| Crystal | System | Theory | Nearest-neighbour distance from the molecule's Cl to surface Zr [Å] | Nearest-neighbour distance from the molecule's O to surface Zr [Å] | Nearest-neighbour distance from the molecule's Mo to surface O [Å] | z-position of the precursor Mo relative to the top heavy atom of the undisturbed layer [Å] | Q_Bader(adsorbate) [e] |
|---|---|---|---|---|---|---|---|
| monoclinic ZrO2(-111), hydroxylated (4.5 bridging OH per nm²) | MoO2Cl2 adsorbed on a full inhibitor layer of ethanol (bound by EtOH + OH* → C2H5O* + H2O; 4.5 per nm²), 1.33 nm² of surface per supercell | r2SCAN+rVV10 | 2.68 | 2.25 | 2.01 | -1.4 | -0.29 |